Simulation summary

Formula & System & Functional & Remark & Result \\
\hline
Tl-substituted 4H-SiC (P63mc, 2.78% of C atoms replaced, dopant density 1.3×10²¹ cm⁻³) & periodically repeated neutral dopants, h site coordinated by 4 Si, r2SCAN lattice constants of the pristine host, site symmetry 3m, no SOC & LAK on r2SCAN geometries & not checked against measurements; another form is close in energy, and other methods may prefer it & theoretical lowest minority-spin in-gap impurity band centre, E − E_VBM 1.45 eV; theoretical onset of the lowest minority-spin impurity band in the gap relative to E_VBM 1.32 eV; theoretical upper edge of the lowest minority-spin in-gap impurity band above the VBM 1.50 eV; electron filling of the lowest-energy minority-spin impurity band in the bandgap 100 %; Tl weight of the lowest minority-spin impurity band in the band gap 31 %; weight of the lowest minority-spin in-gap impurity band on the atoms neighboring Tl 27 % \\
Mg-doped 3C-SiC (F-43m) with 6.25% of the Si sites substituted (3.0×10²¹ cm⁻³) & regularly spaced neutral dopants, constrained to the pristine r2SCAN cell, no SO coupling & r2SCAN & not checked against measurements; its carriers are neither clearly free nor bound; the valence band edge is ill-defined & theoretical lowest minority-spin in-gap impurity band centre, E − E_VBM 0.08 eV; theoretical onset of the lowest minority-spin impurity band in the gap relative to E_VBM -0.11 eV; theoretical upper edge of the lowest minority-spin in-gap impurity band above the VBM 0.70 eV; electron filling of the lowest-energy minority-spin impurity band in the bandgap 91 %; Mg weight of the lowest minority-spin impurity band in the band gap 6 %; weight of the lowest minority-spin in-gap impurity band on the atoms neighboring Mg 51 % \\